Simulation summary

Q: What does r2SCAN+rVV10 give for C12H15N3O (P-1)?
A: The calculated energy band gap is 3.46 eV.

Q: What does DFT-HSE06 give for VPtSi (Pnma)?
A: The calculated energy band gap is 0.43 eV.

Task: estimate the DFT-HSE06 result for NaAg4F7 (P1).
Answer: calculated energy band gap 1.80 eV

Task: estimate the DFT-HSE06 result for KPaP2 (R-3m).
Answer: calculated energy band gap 2.07 eV

Q: What does DFT-HSE06 give for Aurivillius-phase Bi2W2O9 (Pbcn)?
A: The calculated energy band gap is 3.59 eV.
Measurements on Bi2W2O9 (aurivillius-like) find a band gap of 3.0 eV.

Task: estimate the DFT-r2SCAN result for CmCuZnP2 (P3m1).
Answer: calculated energy band gap 0.00 eV

Task: estimate the DFT-HSE06 result for Y2SnI2 (P-3m1).
Answer: calculated energy band gap 0.24 eV

Q: What does DFT-HSE06 give for C18H30N4S2 (P-1)?
A: The calculated energy band gap is 4.82 eV.

Task: estimate the r2SCAN+rVV10 result for Ba4SnTeI2 (P2/m).
Answer: calculated energy band gap 0.00 eV

Q: What does DFT-HSE06 give for GdInI6 (C2)?
A: The calculated energy band gap is 2.35 eV.

Q: What does DFT-HSE06 give for Cu7P12S9Br7 (P63mc)?
A: The calculated energy band gap is 2.53 eV.

Task: estimate the GW (G0W0 from r2SCAN) result for Ba2ZnAs2 (Ibam).
Answer: calculated energy band gap 1.37 eV

Task: estimate the DFT-r2SCAN result for La2Rh3 (Fdd2).
Answer: calculated energy band gap 0.00 eV

Task: estimate the r2SCAN+rVV10 result for Fr2NaGaP2 (Ibam).
Answer: calculated energy band gap 1.54 eV

Q: What does GW (G0W0 from r2SCAN) give for Cd2SnSiAs4 (I-4)?
A: The calculated energy band gap is 0.90 eV.

Q: What does DFT-HSE06 give for SrSb2B4O12 (C2/c)?
A: The calculated energy band gap is 5.44 eV.